## Te<sub>72</sub>Ge<sub>17</sub>Sb<sub>11</sub> glass
r2SCAN+rVV10 results
remark: a learned potential made the glass
dens.: 5.552 g/cm3
elastic modulus (E): 19.8 GPa
average coordination number: 2.63
mean bond distance: 2.763 angstrom
formation energy per atom (E<sub>form</sub>): 0.0520 eV atom⁻¹

## SiO<sub>2</sub>-B<sub>2</sub>O<sub>3</sub>-SrO-ZrO<sub>2</sub> glass (molar ratio 57.5:14.9:16.1:11.5)
r2SCAN with HSE06's shift results
remark: a learned potential made the glass
computed Tauc bandgap E<sub>g</sub>: 6.13 eV
refractive index (633 nm): 1.576